DFT results

formula & space group & system & method & result \\
\hline
InGa4N2As3 & R3m & -2.4% uniaxial strain along [11-20] & DFT (PBEsol) & energy relative to the unstrained cell 3.108 meV/atom; uniaxial stress, positive in tension -1.980 GPa \\
Sr2Zn2GeSn & P-6m2 & - & SG4 & volume 26 Å³ per atom \\
Ba2Al7Sn & P-4m2 & on the lattice of Ba2Ga7Sn & DFT (r2SCAN) & density of states within about 0.2 eV of the Fermi level 0.260 states/eV per atom \\
Ti3AuIn2 & P4/mmm & +1.5% biaxial strain in the (001) plane & DFT (LDA) & density of states within about 0.2 eV of the Fermi level 0.939 states/eV per atom \\